Simulation summary

HSE gives a Sc_Si-Cl_C pair in 4H-SiC (4H polytype, charge +1, spin 1/2, on the quasi-cubic site of C and the quasi-cubic site of Si, about Cs symmetry, nucleus: Si with 3 C at 1.83 to 1.84 Å, 1 Cl at 2.53 Å and 2 Si at 2.60 to 2.61 Å, with the most spin) (remark: the isotropic part lacks core polarization) an isotropic ²⁹Si hyperfine coupling a of -133 MHz and an axial ²⁹Si hyperfine coupling b (A∥ = a + 2b) of -52.6 MHz.